DFT results

copper solute at the Σ3[1-10](111) symmetrical tilt grain boundary in body-centered cubic molybdenum, solute coverage of one atom per 0.69 nm²
functional: GGA-PBEsol
remark: the same calculation in r2SCAN missed its lab check
E_seg at the most favorable segregation site, relative to a substitutional site in bulk Mo (negative if bound): -0.98 eV